DFT results

r²SCAN-D4//ωB97X-D3(BJ) run on gas-phase ion-pair dissociation e⁻ + IrClBr2 → IrBr2⁺ + Cl⁻ + e⁻ (remark: not checked against measurements; a ground state's spin is unsure) finished: thermochemical threshold energy at 0 K = 8.60 eV
r²SCAN-D4//ωB97X-D3(BJ) run on Cl⁻ production by DEA to gas-phase WOCl4 with WOCl3 as the neutral fragment (remark: not checked against measurements) finished: thermochemical threshold energy at 0 K = -0.42 eV
PBE0-D3(BJ)//ωB97X-D3(BJ) run on the gas-phase dissociative ionization e⁻ + Co(OAc)2 → Co(OAc)⁺ + OAc + 2 e⁻ (remark: not checked against measurements) finished: thermochemical threshold energy at 0 K = 11.88 eV
B2GP-PLYP-D3(BJ)//ωB97X-D3(BJ) run on gas-phase dissociative electron capture by [ZnBr2]2 to give ZnBr2 and the ZnBr2⁻ anion (remark: not checked against measurements) finished: thermochemical threshold energy at 0 K = -0.25 eV